First-principles data

When neutral antisite Y on the Ir sublattice in IrY4Mg3 in P4/mmm (32-atom simulation cell, with respect to the elemental phases) is calculated with rev-vdW-DF2 (remark: doubtful: it includes the strain energy of another functional's geometry), the formation energy E_f is 2.60 eV.

When a neutral Nb vacancy in Ta3Nb2 in I4/mmm (25-atom cell) is calculated with r2SCAN, the electronic density of states near the Fermi level (within about 0.4 eV) is 1.308 states/eV per atom.

When Ga13Si2Al5B5As25 in P1 (short dopant–dopant distance) is calculated with GFN1-xTB (tight binding) (remark: doubtful: this method may have relaxed the cell to another structure than the given one), the pair association energy (negative favors association) is -0.178 eV.

When a Pd-on-Cu substitution in GaCuBe2Te4 in I-42m (1-in-4 replacement) is calculated with HSE06 (remark: doubtful), the total spin moment ms of the cell is 0.999 Bohr magnetons and the largest on-site spin moment is 0.356 Bohr magnetons.